Computed values

crystal, symmetry, system, method, result
Pt2AuZn7, P3m1, -, HISS, density of states within about 0.4 eV of the Fermi energy 0.240 states/eV per atom
Nb2MoNi, P4/mmm, -, r2SCAN, density of states within about 0.4 eV of the Fermi energy 0.905 states/eV per atom
YPtSi, Pnma, "Lu substituting for Y, 1 in 8", r²SCAN+SOC, density of states within about 0.4 eV of the Fermi energy 0.367 states/eV per atom
Nb2RuTa2, I4/mmm, "Hf atom occupying a Ta lattice site, 1 in 10", rev-vdW-DF2, density of states within about 0.4 eV of the Fermi energy 0.682 states/eV per atom
LaMg9Y2, C2/m, -, OFR2, density of states within about 0.4 eV of the Fermi energy 0.871 states/eV per atom
AlSc3Zn8, R3m, -, SG4, density of states within about 0.4 eV of the Fermi energy 0.666 states/eV per atom
ZrAg3S4, P-43m, -, PBEsol, density of states within about 0.4 eV of the Fermi energy 0.715 states/eV per atom
PPd3Pt, C2/m, -, LDA, density of states within about 0.4 eV of the Fermi energy 0.484 states/eV per atom
YCuAl2, C2/m, "La substituting for Y (20-fold site), 1 in 9", r2SCAN, density of states within about 0.4 eV of the Fermi energy 0.496 states/eV per atom
AgCCrY2, P4/mmm, "Zn atom occupying an Ag lattice site, 1 in 6", r²SCAN+rVV10, density of states within about 0.4 eV of the Fermi energy 0.394 states/eV per atom; spin polarisation near the Fermi level -4.77 %; M_tot per cell 15.27 μ_B; highest spin moment of any atom 2.488 μ_B
Ge2PTi3Zr3, P-62m, "neutral B in an interstitial position, 27-atom cell", HSE06, density of states within about 0.4 eV of the Fermi energy 0.319 states/eV per atom
MgRuAs, Pnma, "neutral Ru vacancy, 24-atom cell", r²SCAN-L, density of states within about 0.4 eV of the Fermi energy 0.442 states/eV per atom
Sc2Co3Ge, P63/mmc, -, PBEsol, density of states within about 0.4 eV of the Fermi energy 1.090 states/eV per atom
Mo2Te8TiW, P-6m2, "I atom occupying a Te lattice site (site 1 of 4), 1 in 24", LDA, density of states within about 0.4 eV of the Fermi energy 0.404 states/eV per atom
Pt6ScY5, C2/m, "neutral vacancy on the Y sublattice (next to 8 Pt, 2 Sc and 4 Y), 24-atom cell", r2SCAN, density of states within about 0.4 eV of the Fermi energy 0.560 states/eV per atom
In4Rh, P2/m, "neutral In interstitial, 30-atom cell", r²SCAN+SOC, density of states within about 0.4 eV of the Fermi energy 0.472 states/eV per atom